First-principles data

Zn<sub>2</sub>SnCdO<sub>4</sub> (Imm2) was studied in PBE+D3(BJ), where its m<sub>h</sub>* (harmonic average over directions) equals 0.374 m₀. Ni<sub>2</sub>Co<sub>3</sub>Si<sub>10</sub> (C2/m) was studied in PET-OMat-S (machine-learned potential) (remark: without LO-TO splitting), where its highest optical phonon frequency at Γ equals 381 cm-1. Al<sub>4</sub>In<sub>2</sub>N<sub>5</sub>P (P3m1) (+0.5% biaxial strain in the (0001) plane) was studied in DFT-PBEsol, where its average DOS within approximately ±0.4 eV of the Fermi level equals 0.043 states/eV per atom, its strain energy equals 0.502 meV per atom and its mean biaxial stress (tension positive) equals 1.302 GPa. YGe<sub>2</sub>NbO<sub>8</sub> (I-4) (+2% uniaxial strain along [100]) was studied in DFT-PBEsol, where its calculated E<sub>gap</sub> equals 2.77 eV.